crystal & space group & system & theory & result \\
\hline
Mg3SeS2 & Immm & (103) surface, ending in Mg3SeS2 over Mg3SeS2 & DFT (r2SCAN) & Mg surface-atom displacement along the outward normal, referenced to the slab center -0.13 Å; S surface-atom displacement along the outward normal, referenced to the slab center 0.02 Å; Se surface-atom displacement along the outward normal, referenced to the slab center 0.20 Å \\
InNb3S6 & P63/mcm & (0001) surface, ending in half a plane of In over 3 S & DFT (r2SCAN) & In surface-atom displacement along the outward normal, referenced to the slab center 0.02 Å \\
Cs2NaMnF6 & C2/m & (100) surface, ending in Cs over F and Cs & r2SCAN+U & Cs surface-atom displacement along the outward normal, referenced to the slab center -0.19 Å \\
FeTi$_{2}$(PO$_{4}$)$_{3}$ (10$\bar{1}$1) surface & R$\bar{3}$c, rhombohedral & top layer a half-occupied layer of PO$_{2}$, then O & DFT (r2SCAN) & P surface-atom displacement along the outward normal, referenced to the slab center -0.13 Å \\
normal spinel MgIn$_{2}$O$_{4}$ (311) surface & - & top layer a half-occupied layer of In, then 3 O & DFT (r2SCAN) & In surface-atom displacement along the outward normal, referenced to the slab center -0.19 Å \\
Ba$_{2}$Si (101) surface & Pnma, orthorhombic & top layer BaSi, then Ba & DFT (r2SCAN) & Ba surface-atom displacement along the outward normal, referenced to the slab center 0.27 Å; Si surface-atom displacement along the outward normal, referenced to the slab center -0.40 Å \\
ThSb (100) surface & Fm$\bar{3}$m, cubic & top layer ThSb, then ThSb & r2SCAN+rVV10 & Sb surface-atom displacement along the outward normal, referenced to the slab center 0.24 Å; Th surface-atom displacement along the outward normal, referenced to the slab center -0.20 Å \\
Rb2SbBr6 & Fm-3m & (111) surface, ending in RbBr3 over Sb & r2SCAN+rVV10 & Br surface-atom displacement along the outward normal, referenced to the slab center 0.00 Å; Rb surface-atom displacement along the outward normal, referenced to the slab center -0.29 Å \\
YAgSe$_{2}$ (100) surface & P$\bar{4}$2$_{1}$m, tetragonal & top layer Se, then YAg & DFT (r2SCAN) & Se surface-atom displacement along the outward normal, referenced to the slab center 0.18 Å \\
SrTiVO$_{5}$ (100) surface & C2/c, monoclinic & top layer O, then O and SrTiVO & DFT (r2SCAN) & O surface-atom displacement along the outward normal, referenced to the slab center -0.14 Å \\
BaBi2O6 & Fddd & (010) surface, ending in BaBi2O6 over BaBi2O6 & DFT (r2SCAN) & Ba surface-atom displacement along the outward normal, referenced to the slab center -0.18 Å; Bi surface-atom displacement along the outward normal, referenced to the slab center -0.07 Å \\
Bi$_{2}$SeS$_{2}$ (101) surface & Immm, orthorhombic & top layer a half-occupied layer of Se, then S & r2SCAN+rVV10 & Se surface-atom displacement along the outward normal, referenced to the slab center -0.03 Å \\